Computed values

[r2SCAN+rVV10] hexafluoroacetylacetone (enol) adsorbed on β-Si3N4(0001) with 6.0 OH and 6.0 NH per nm², undissociated, 0.67 molecules/nm² (remark: the surface is metastable, as it has a lower form): net Bader charge on the adsorbate = -0.02 e, vacuum level shift on adsorption = -0.20 eV
[rev-vdW-DF2] IrO(hfac)/Ir(100), hfac: hexafluoroacetylacetonate: net Bader charge on the adsorbate = -1.29 e, work function change on adsorption (one adsorbate per 1.86 nm²) = 0.08 eV, highest harmonic wavenumber of the adsorbate = 3082 cm-1
[rev-vdW-DF2] adsorbed Al(CH₃)₂Cl on an Al₃Sc(111) surface terminated by aluminum and scandium and already carrying 2.5 acetylacetonate ligands per square nanometer, 2.03 nm² cell, acac: acetylacetonate: net Bader charge on the adsorbate = -0.32 e, work function change on adsorption = -0.07 eV, highest harmonic wavenumber of the adsorbate = 3042 cm-1
[rev-vdW-DF2] NH₂NH adsorbed on Mo(110) with a precoverage of 2.7 N(CH₃)₂ nm⁻², surface cell area 1.12 nm²: net Bader charge on the adsorbate = -0.54 e, work function change on adsorption = -0.42 eV, highest harmonic wavenumber of the adsorbate = 3323 cm-1
[rev-vdW-DF2] SiH3 adsorbed on Si-terminated IrSi(011) (axes b < a < c) precovered with 5.1 F per nm², 1.57 nm² cell: net Bader charge on the adsorbate = 0.71 e, work function change on adsorption = -0.22 eV, highest harmonic wavenumber of the adsorbate = 2194 cm-1
[r2SCAN+rVV10] MgCp2 adsorbed on a free monolayer of WS2, undissociated, 0.72 molecules/nm²: net Bader charge on the adsorbate = 0.04 e, vacuum level shift on adsorption = -0.20 eV
[r2SCAN+rVV10] GeH₄ on fluorinated r-TiO₂(110) with terminal and bridging F densities of 5.2 and 5.2 nm⁻², undissociated, 0.87 molecules/nm² (remark: the surface is metastable, as it has a lower form; at best metastable, as a reacted form is lower in r2SCAN+rVV10): net Bader charge on the adsorbate = 0.03 e, vacuum level shift on adsorption = -0.04 eV
[rev-vdW-DF2] cyclo[CH(SiCl)CHCHCHCH] adsorbed on Si-terminated HfSi(210) (axes b < c < a): net Bader charge on the adsorbate = -0.64 e, work function change on adsorption (one adsorbate per 1.07 nm²) = -0.26 eV, highest harmonic wavenumber of the adsorbate = 3134 cm-1
[r2SCAN+rVV10] Si2H6 adsorbed on bare TiN(111), ending in Ti, coverage 1.08 per nm², intact (remark: the slab's magnetism is unchecked; the slab's magnetism is probably much exaggerated; at best metastable, as a reacted form is lower in r2SCAN+rVV10; some Bader basins are ill defined): net Bader charge on the adsorbate = -1.19 e
[rev-vdW-DF2] adsorbed SiHCl₃ on a NiSi(111) surface terminated by nickel and silicon and already carrying 1.9 acetylacetonate ligands per square nanometer, 1.54 nm² cell, acac: acetylacetonate: net Bader charge on the adsorbate = -0.04 e, work function change on adsorption = 0.19 eV, highest harmonic wavenumber of the adsorbate = 2242 cm-1
[rev-vdW-DF2] CHOH adsorbed on Rh(111) precovered with 2.5 Me-amd per nm², 1.57 nm² cell, Me-amd: N,N'-dimethylacetamidinate: net Bader charge on the adsorbate = -0.20 e, work function change on adsorption = 0.08 eV, highest harmonic wavenumber of the adsorbate = 3256 cm-1
[rev-vdW-DF2] C* on I-precovered, Al/Co-terminated CoAl(110) (3.3 I/nm²), surface cell area 0.91 nm²: net Bader charge on the adsorbate = -1.63 e, work function change on adsorption = -0.09 eV, highest harmonic wavenumber of the adsorbate = 852 cm-1
[rev-vdW-DF2] atomic I on Si-terminated NiSi₂(111) with 15.6 Si per nm² preadsorbed, surface cell area 1.15 nm²: net Bader charge on the adsorbate = -0.43 e, work function change on adsorption = 0.10 eV, highest harmonic wavenumber of the adsorbate = 126 cm-1
[rev-vdW-DF2] adsorbed AlCl₃ on RhAl(110) (mixed Al/Rh termination, CH₂CHCH₂ precoverage 3.0 nm⁻²), surface cell area 1.01 nm²: net Bader charge on the adsorbate = -0.16 e, work function change on adsorption = 1.10 eV, highest harmonic wavenumber of the adsorbate = 440 cm-1
[rev-vdW-DF2] CH₃O adsorbed on Ru(0001) with a precoverage of 2.0 CH₂CHCHCH₂ nm⁻², surface cell area 1.02 nm²: net Bader charge on the adsorbate = -0.52 e, work function change on adsorption = -0.29 eV, highest harmonic wavenumber of the adsorbate = 2965 cm-1
[rev-vdW-DF2] Si₃H₈* on NbSi₂(101̄2) (Si-terminated) with 5.2 I per nm² pre-adsorbed, surface cell area 1.53 nm² (remark: an adsorbed state may be short-lived): net Bader charge on the adsorbate = -0.06 e, work function change on adsorption = 0.01 eV, highest harmonic wavenumber of the adsorbate = 2161 cm-1